We ran r²SCAN on r²SCAN+rVV10 geometries on intact adsorbed Hf(NEtMe)4 on bare Ru(0001) (coverage 0.63 per nm²) and found that its work function with the adsorbate is 3.41 eV.

When intact adsorbed tBuCOOH on clean (100) surface of TiN (coverage = 0.86/nm2) is calculated with r²SCAN on r²SCAN+rVV10 geometries (remark: at best metastable, as a reacted form is lower), the work function with the adsorbate is 2.72 eV.

We ran r²SCAN on r²SCAN+rVV10 geometries on intact adsorbed SiMe3Cl on bare cubic TaN(100), distorted (coverage 0.65 per nm²) (remark: the thin slab distorts; the surface is metastable, as it has a lower form; at best metastable, as a reacted form is lower) and found that its work function with the adsorbate is 2.56 eV.

When intact adsorbed GaMe3 on bare C54-TiSi2(001) (coverage 0.64 per nm²) is calculated with r²SCAN on r²SCAN+rVV10 geometries (remark: the thin slab distorts; the surface is metastable, as it has a lower form; at best metastable, as a reacted form is lower), the work function with the adsorbate is 3.76 eV.

When reacted F2 (split into 2 × F (on Ir)) on bare (111)-oriented iridium surface (coverage = 0.98/nm2) is calculated with r²SCAN on r²SCAN+rVV10 geometries (remark: other products may be lower), the work function with the adsorbate is 6.23 eV.

When intact adsorbed PH3 on bare NiSi(010), in the setting Pnma, whose b is the shortest axis (coverage 0.89 per nm²) is calculated with r²SCAN on r²SCAN+rVV10 geometries (remark: the thin slab distorts; the surface is metastable, as it has a lower form; at best metastable, as a reacted form is lower), the work function with the adsorbate is 4.22 eV.

We ran r²SCAN on r²SCAN+rVV10 geometries on intact adsorbed MoO2Cl2 on bare (111)-oriented copper surface (coverage = 1.14/nm2) (remark: partly dissociated, with a bond stretched by over 18%; at best metastable, as a reacted form is lower) and found that its work function with the adsorbate is 5.28 eV.

When reacted SiH(NMe2)3 (split into C6H18N3Si (on Co and Si) and H (on Co)) on bare CoSi2(111), ending in a Si-Co-Si trilayer (coverage 0.91 per nm²) is calculated with r²SCAN on r²SCAN+rVV10 geometries (remark: other products may be lower), the work function with the adsorbate is 3.21 eV.

We ran r²SCAN on r²SCAN+rVV10 geometries on intact adsorbed SiH2I2 on Mo(110) slab with a p(2×1) array of O adatoms in threefold-coordinated hollows (½ monolayer) (coverage = 0.89/nm2) (remark: at best metastable, as a reacted form is lower) and found that its work function with the adsorbate is 4.20 eV.

When adsorbed atomic N on bare NiAl(110) (coverage 1.08 per nm²) is calculated with r²SCAN on r²SCAN+rVV10 geometries (remark: a bond of the surface opens), the work function with the adsorbate is 4.71 eV.

We ran r²SCAN on r²SCAN+rVV10 geometries on reacted dicobalt hexacarbonyl tert-butylacetylene (split into C10H9Co2O4 (on Al and Ru), 2 × CO (on Ru) and H (on Ru)) on clean (110) surface of RuAl (coverage = 1.00/nm2) (remark: other products may be lower) and found that its work function with the adsorbate is 5.19 eV.

When reacted B2H6 (split into B2H5 (on Rh) and H (on Rh)) on bare (111)-oriented rhodium surface (coverage = 1.01/nm2) is calculated with r²SCAN on r²SCAN+rVV10 geometries (remark: other products may be lower), the work function with the adsorbate is 4.95 eV.

We ran r²SCAN on r²SCAN+rVV10 geometries on intact adsorbed benzene on bare (0001)-oriented cobalt surface (coverage = 1.19/nm2) and found that its work function with the adsorbate is 3.72 eV.

We ran r²SCAN on r²SCAN+rVV10 geometries on adsorbed atomic F on bare (111)-oriented aluminum surface (coverage = 0.91/nm2) and found that its work function with the adsorbate is 4.52 eV.